DFT results

With HSE06-D3(BJ) on r2SCAN+rVV10 geometries, we obtain for a bilayer of GaSe-type Ga2SSe (S-Ga-Ga-Se from the bottom) on HfS2 sliding from AbC AccA to AbC BaaB stacking (atomic planes listed from the bottom, A/B/C for anions, layers strained to share one in-plane unit cell) (remark: not checked against measurements) a change in the electrostatic potential jump, upper minus lower vacuum of -24.1 mV and a reversible 2D polarisation P$_⊥$ (half the absolute change in perpendicular dipole moment per unit area) of 0.107 pC/m.

Calculations on a bilayer of α-In2Se3-type In2Te3 (fourfold side down) sliding from AbBcA BaAcB to AbBcA CbBaC stacking (site letters run upward through the stack, cations lowercase and anions uppercase) with HSE06-D3(BJ) on r2SCAN+rVV10 geometries (remark: not checked against measurements; a layer's own planes slip at some shifts, so it may keep its form only by symmetry) yield a change in the electrostatic potential jump, upper minus lower vacuum of -77.3 mV and a reversible 2D polarisation P$_⊥$ (half the absolute change in perpendicular dipole moment per unit area) of 0.342 pC/m.